Calculated properties

Hf4C3O in Cmmm, neutral C(i) center, 32-atom host supercell by MS-PBEl → density of states within about 0.4 eV of the Fermi energy 0.211 states/eV per atom